Simulation summary

Within HSE06 ΔSCF on r2SCAN+rVV10 geometries, a C atom (in a molecule with no bond to the surface; bonded to 2 H, O and C; one of 4 alike) of intact adsorbed Si(OEt)4 on amorphous SiO2 with a surface Si-CH3 density of 4.1 nm⁻² (θ = 0.69 nm⁻²) (remark: its lab check passed, but had no case like this; one small patch, and a learned potential made the glass) is found to have an E_B(C 1s) (adsorbate-free surface E_vac = 0, calibrated to one experimental line) of 291.02 eV.